According to r²SCAN, Li$_{8}$Te$_{3}$O [Pm-3m] (remark: doubtful: the cell and its end members may not have kept one structure) has an energy of mixing from Li2O and Li2Te in the Fm-3m structure of 189.0 meV/atom.